Computed values

Within HSE06, an IS$_2$SbSr(110) slab in P2$_1$/m, monoclinic (t$_{film}$ = 12.6 Å) (remark: doubtful: the cells may differ in a second way, such as a distortion that only some of them made, so their differences needn't come from the stated change) is found to have a calculated lowest direct bandgap of 2.836 eV.

Within mBEEF, Ni2Cu3Al5 in Cm (remark: doubtful: it includes the strain energy of another functional's geometry) is found to have a formation energy per atom of -0.5 eV per atom.

Within HSE06, Y2AuAg3 in P4mm (remark: doubtful: it includes the strain energy of another functional's geometry) is found to have a formation energy per atom of -0.5 eV per atom.

Within r²SCAN, a calcium-on-titanium substitution in LN-type zinc metatitanate (1 out of 8) is found to have a calculated width of the largest electronic gap close to E$_F$ of 2.994 eV and a calculated energy of the lowest unoccupied state relative to the highest occupied state of 0.000 eV. Measurements on undoped ZnTiO3 (R-3) find a band gap of 3.1 eV.

Within r²SCAN, a neutral vacancy on the phosphorus sublattice in Ir$_5$P$_2$Y$_2$ in P4/mmm, tetragonal (36 atoms per supercell) is found to have a density of states N(E) averaged over approximately E$_F$ ± 0.4 eV of 0.468 states/eV per atom.

Within r2SCAN+rVV10, Hf4Co2SnSb in P-1 is found to have an atomic volume of 19 Å³ per atom.

Ge substituting for In in AgInHfS4 in Imma (1 in 4) was studied in HSE06 (remark: doubtful: it includes the strain energy of another functional's geometry), where its substitution energy equals 1.6 eV.

Within HSE06, a slab cut parallel to the (111) plane of EuPd$_3$ (roughly 7 Å in thickness, outermost Eu sites occupied by Y) is found to have a density of states N(E) averaged over approximately E$_F$ ± 0.2 eV of 0.271 states/eV per atom, a spin polarisation near the Fermi level of 15.11 % and a largest local magnetic moment (spin contribution) of 6.107 μ_B.